monoclinic Zr₃TiMoC₄ in Cm, No. 8 | PBEsol+DMFT (remark: doubtful: differences from other cells or methods may come from unequal k-meshes, smearings or other settings) | mass enhancement of the quasiparticles: 1.074
hexagonal RhZn₂Ga in P6₃/mmc, No. 194, neutral Zn_{Ga} center, supercell size: 32 atoms, reference: pure elements | PET-OMAD-S (machine-learned potential) | defect formation energy: 0.53 eV
cubic Fr₂AgBiI₆ in Fm3̄m, No. 225, Pb_{Bi} center, substituted fraction x = 1/4 | r²SCAN | lattice constant a: 12.16 Å | mean distance from the doped site to its 6 nearest neighbours: 3.154 Å | change in volume per atom: -0.351 %
tetragonal Nb₅Ge₂Sb in I4/mcm, No. 140, neutral Hᵢ center, supercell size: 32 atoms | GGA-PBEsol (remark: doubtful: it relaxed to a cell whose proportions differ from the given one's by over 8%) | density of states within about 0.4 eV of the Fermi level: 0.570 states/eV per atom
cubic CaZrF₆, (001) facet, 8.5 Å thick layer | r²SCAN | computed band gap: 7.49 eV
monoclinic MgCdTe₂ in Cm, No. 8, Zn_{Cd} center (site 1 of 2), substituted fraction x = 1/12 | r²SCAN | substitution energy: 0.09 eV
triclinic HfZrTiPd₄As₄ in P1, No. 1, neutral Zrᵢ center, supercell size: 33 atoms, reference: pure elements | r²SCAN | defect formation energy: -1.58 eV
monoclinic Fe₆Ga₂Al in C2/m, No. 12, (100) facet, 5.9 Å thick layer | GGA-PBEsol | density of states within about 0.2 eV of the Fermi level: 0.628 states/eV per atom | spin polarisation near the Fermi level: -36.32 % | largest spin moment on one atom: 2.878 μB
Pt2Ni5Ga2 in C2/m, (110) surface, 13.5 Å film | HSE | work function: 4.86 eV
HfPd2Au6 in C2/m | MACE-MPA-0 (machine-learned potential) (remark: without LO-TO splitting) | top optical phonon: 145 cm⁻¹
monoclinic AlNbO₄ in C2/c, No. 15, neutral Nb_{Al} center, supercell size: 24 atoms | GGA-PBEsol (remark: doubtful) | net spin moment of the cell: 0.320 μB
orthorhombic Ga₈S₈Te₃Se in Pmm2, No. 25 | HSE | density: 4.083 g/cm³ | mean distance to the nearest neighbour: 2.338 Å | lattice constant a: 7.035 Å | lattice constant b: 7.141 Å | lattice constant c: 10.33 Å | mean distance from Te to its 2 nearest neighbours: 2.555 Å
rhombohedral V₃Mo₃Sb₂ in R32, No. 155, (101̄0) facet, 4.1 Å thick layer | r2SCAN+SOC | work function: 4.07 eV
orthorhombic ZnO in Pbca, No. 61, neutral Va_{Zn} center, supercell size: 32 atoms | r²SCAN | mean outward shift of the defect site's first shell of neighbours: 0.240 Å | largest shift of a host atom: 0.458 Å
D019 MoCo₃, Cu_{Mo} center, Cu doping level: 25% | WC | density of states within about 0.4 eV of the Fermi level: 1.136 states/eV per atom | spin polarisation near the Fermi level: -26.85 % | net spin moment of the cell: 8.34 μB | largest spin moment on one atom: 1.106 μB
orthorhombic CaTl₂O₄ in Cmcm, No. 63, neutral Va_{Tl} center, supercell size: 42 atoms | HISS (remark: doubtful) | computed widest gap near the Fermi level: 0.733 eV
HgZn2S3 in P21, (110) surface, 3.8 Å film | r2SCAN+D3(BJ) | ionization potential: 6.17 eV
monoclinic Cd₅SSe₂Te₂ in Cm, No. 8, (010) facet, 8.8 Å thick layer | PET-MAD-S 1.6 (machine-learned potential) | surface energy: 0.32 J/m²
Sr2MgIn2 in P4/mbm | GGA-PBEsol | computed band gap: 0.00 eV
cubic Ni₄CuSe₈ in F4̄3m, No. 216, (001) facet, 14.8 Å thick layer | rev-vdW-DF2 | density of states within about 0.2 eV of the Fermi level: 0.607 states/eV per atom
tetragonal Cd₂SnSiP₄ in I4̄, No. 82, (100) facet, 8.6 Å thick layer | GGA-PBEsol | surface energy: 0.84 J/m²
trigonal NbW₃Se₇Te in P3m1, No. 156, S_{Se} center (site 4 of 7), substituted fraction x = 1/21 | HSE06+D3(BJ) | density of states within about 0.4 eV of the Fermi level: 0.224 states/eV per atom
monoclinic B₃AlNAsP₂ in Pm, No. 6 | r²SCAN | density: 3.572 g/cm³ | mean distance to the nearest neighbour: 1.840 Å | lattice constant a: 5.666 Å | lattice constant b: 3.239 Å | lattice constant c: 5.679 Å | β of the conventional cell: 110.3 °
ScSe in P63/mmc, neutral Se vacancy (site 2 of 2), 32-atom cell, Sc-rich | SG4 | defect formation energy: 0.84 eV